First-principles data

We ran r2SCAN+rVV10 with HSE06 band edges on the GaAs (110) [F-43m]/AlF3 (10-14) [R-3c] interface and found that its valence band offset (GaAs relative to AlF3) is 7.30 eV and its conduction band offset (GaAs relative to AlF3) is -2.14 eV. When the InSb (110) [F-43m]/CdTe (110) [F-43m] interface is calculated with r2SCAN+rVV10 with dielectric-dependent hybrid r2SCAN band edges, the valence band offset (InSb relative to CdTe) is 0.91 eV. As measured, the interface of InSb with CdTe has a valence band offset of 0.87 eV (in size). We ran r2SCAN+rVV10 with HSE06 band edges on the BP (110) [F-43m]/YNiSb (110) [F-43m] interface and found that its valence band offset (BP relative to YNiSb) is -0.32 eV and its conduction band offset (BP relative to YNiSb) is 1.23 eV. When the MoS2 (0001) [P63/mmc]/MgAl2O4 (111) [Fd-3m] interface is calculated with r2SCAN+rVV10 with HSE06 band edges, the valence band offset (MoS2 relative to MgAl2O4) is 0.42 eV and the conduction band offset (MoS2 relative to MgAl2O4) is -5.41 eV.